We ran r2SCAN on a nearest-neighbor Ta_{Zr}–C_{O} pair in baddeleyite (zirconia) (charge state -1, at the O site coordinated by 4 Zr at 2.15–2.27 Å) (remark: such values missed their lab check) and found that its defect-induced change in the 1s binding energy of one oxygen atom 5.1 Å from the center of the defect (initial-state model, relative to the perfect crystal) is -0.31 eV.